DFT results

Compound  System  Theory  Remark  Result
alpha-quartz GeO2  point defect B_Ge, charge +1, spin 1, about C1 symmetry, nucleus: Ge with 4 O at 1.72 to 1.83 Å, 4.13 Å from the atom with the most spin  HSE  a lower, rearranged state exists; the isotropic part lacks core polarization  ⁷³Ge A-tensor principal component with the smallest absolute value 6.46 MHz; ⁷³Ge hyperfine principal value A_2 (ordered by magnitude) 6.68 MHz; principal component of A(⁷³Ge) with the largest absolute value 6.74 MHz
TS geometry for migration of atomic oxygen into Ru(0001)  the most weakly bound atom of an adsorbed layer of 5.2 O atoms/nm² (3 per cell), with the others left on the surface, between its most stable site up to 2.15 Å deep and that 2.15 to 4.3 Å deep  rev-vdW-DF2  -  z(O) − z(top atoms of clean surface) -2.03 angstrom; shortest O–Ru distance 1.86 angstrom; minimum separation between this O and the remaining O adatoms 3.61 angstrom; Bader effective charge of O -0.92 e
gas-phase abstraction pathway from Al(CH3)3 + CH3 to Al(CH2)(CH3)2 + CH4  -  transition-state theory with Eckart tunneling on ωB97M-V//ωB97X-D3(BJ)  -  log10 of the high-pressure-limit rate constant (cm³ molecule⁻¹ s⁻¹) at 100 °C -18.3; log10 of the high-pressure-limit rate constant (cm³ molecule⁻¹ s⁻¹) at 200 °C -17.2; log10 of the high-pressure-limit rate constant (cm³ molecule⁻¹ s⁻¹) at 300 °C -16.3; log10 of the high-pressure-limit rate constant (cm³ molecule⁻¹ s⁻¹) at 400 °C -15.7
α-cristobalite SiO2(101) with 4.9 F per nm²  etch step (*O)2SiF2 + CF4(g) → (*O)SiF3 + *OCF3 (CF4 breaking the Si-O back bond; once the site has reacted with 1 HF), 1.63 nm² cell  HSE06-D3(BJ)//r2SCAN+rVV10 with a CCSD(T) cluster correction  r2SCAN+rVV10 missed its lab check on barriers  E_a (from the adsorbed state) 3.72 eV; transition-state energy relative to the separated reactants 3.56 eV; energy barrier for the reverse reaction 2.93 eV; overall forward barrier (maximum energy rise between any two states in reaction order) 3.72 eV
bixbyite In2O3  point defect Zn_In, on the 24d site with 6 O neighbours at a mean 2.19 Å, with the pure elements as reservoirs  rev-vdW-DF2 with HSE06 band edges  not checked against measurements  formation energy with the Fermi level at midgap 2.33 eV; favored charge state for the Fermi level at the gap center 0.00 e
a free-standing (101) film of 8 cation layers cut from polar orthorhombic (Pca21) ZrO2  polar axis c, with 3 HF taken up on each face per 37 Å² cell  r2SCAN on r2SCAN+rVV10 geometries  not checked against measurements; it may have no barrier to the lower form; sensitive to the arrangement of H; only metastable  vacuum level offset ΔE_vac (positive polar face minus negative polar face) -2.21 eV
a-In–Ga–Zn–O with cation ratio In:Ga:Zn = 2:2:1  H atom (of a hydroxyl; nearest O at 0.973 and 2.33 Å; its O has Ga at 2.08 Å (which has 5 O), In at 2.23 Å (6 O), In at 2.33 Å (5 O)) at interstitial H (charge +1; as a hydroxyl; nearest metals Ga at 2.5 Å, In at 2.7 Å, Ga at 2.8 Å, Zn at 2.8 Å and In at 2.9 Å)  LAK on r2SCAN geometries  such values missed their lab check, which had only other elements; a learned potential made the glass  nuclear quadrupole coupling constant C_Q of ²H 0.272 MHz; electric field gradient asymmetry parameter 0.04
reaction Al(iPr-amd)(C2H5)* → Al(iPr-amd)* + C2H5* on Al/Co-terminated CoAl(110)  iPr-amd: N,N'-diisopropylacetamidinate  optB88-vdW//rev-vdW-DF2  the same calculation in rev-vdW-DF2 missed its lab check  forward activation barrier from the adsorbed reactant 0.24 eV
the aqueous cleavage of the Si-N bond of Si(NHSiH3)2(OH)-NHSiH3 (a cluster model of silicon nitride) by H3PO4  3 further explicit waters, etchant at 1 mol/L, associative path  PBE0-D3(BJ)/SMD//B3LYP-D4  this method missed its lab check; the change with temperature is unreliable; the vibrations don't confirm a saddle; ωB97M-V's Si-N barriers are far below those from measured etch rates  log10 of the per-bond transition state theory rate in s⁻¹ at 80 °C in 1 M etchant 4.9; log10 of the per-bond transition state theory rate in s⁻¹ at 160 °C in 1 M etchant 4.3
chlorine incorporated in place of oxygen in the amorphous InGaZnO4 network  at an O site originally bonded to Zn at 1.96 Å, In at 2.03 Å, In at 2.08 Å, Fermi level at the conduction band minimum, against ½Cl2 and ½O2  HISS  a learned potential made the glass; not checked against measurements; one site in one model; the ion has left its site, so it's more like an interstitial near a neutral vacancy  E_f (q = -1) 1.36 eV
S substituting for Al at the coincidence interface of NiAl(110) with O-terminated α-quartz SiO2(0001)  one solute atom per 1.74 nm², matched at 15:8 surface cells, rotated by 30°, SiO2 strained by 2.9% and 0.8%  r²SCAN  not checked against measurements; an idealized interface, with no sites tried inside the SiO2; the partner has distorted; a lower, rearranged form isn't counted; the solute relaxes over 1 Å off that site  minimum segregation energy over all sites, relative to a substitutional site in bulk NiAl (negative if bound) -2.74 eV
prereactive complex in the gas-phase abstraction reaction of AlCl3 with SiH3 forming AlCl2 and SiH3Cl  doublet  PW6B95-D3(BJ)//ωB97X-D3(BJ)  not checked against measurements  relative enthalpy ΔH at 298 K (isolated reactants taken as zero) -50.4 kJ/mol
a-In–Ga–Zn–O with cation ratio In:Ga:Zn = 1:1:2  Ga atom (neighbours O at 1.81, 1.83 and 1.87 Å; nearest metal Zn at 2.77 Å; 1.87 Å from the defect) with the most spin in its sphere at an O vacancy (charge +1; the missing O was bonded to 1 In, 1 Ga and 2 Zn; nearest metals Ga at 1.9 Å, Zn at 1.9 Å, In at 2.1 Å, Zn at 2.4 Å and In at 3.3 Å)  HSE06 on r2SCAN geometries  a learned potential made the glass; it may ionize in a larger cell; this form is never the stable one in HSE06  s contribution to the local spin moment in the PAW sphere 0.054 electrons; p-electron spin moment of the atom within its PAW sphere 0.079 electrons; n_d↑ − n_d↓ in the atom's PAW sphere 0.015 electrons
the reaction MoCl5* + Si* → MoCl4* + SiCl* on Si-terminated Mo5Si3(110)  -  harmonic transition-state theory on optB88-vdW//rev-vdW-DF2  the same calculation in rev-vdW-DF2 missed its lab check on barriers; further bonds break past the saddle  200 °C forward rate constant per site at unit coverages, log10(k/s⁻¹) 1.8; 300 °C forward rate constant per site at unit coverages, log10(k/s⁻¹) 3.8; 400 °C forward rate constant per site at unit coverages, log10(k/s⁻¹) 5.2
Ga-substituted wurtzite Al0.75Sc0.25N (8.33% cation-site substitution)  (0001) film at -2% biaxial strain, one quasi-random Al32Sc12Ga4N48 cell  r²SCAN  not checked against measurements  a-axis lattice constant 3.162 angstrom; c-axis lattice constant 5.132 angstrom
gas-phase reaction TaCl4(NC4H8) → TaCl4 + NC4H8  NC4H8: pyrrolidino  PBE0-D3(BJ)  -  d_reactant(Ta-N), leaving ligand 1.900 angstrom; cumulative Wiberg-Mayer bond order of the leaving ligand to the remaining fragment 1.26; relaxed stretching force constant of the bond being broken 419 N/m; q_Bader(leaving ligand) in the reactant -0.29 e; unrelaxed electronic dissociation energy 424 kJ/mol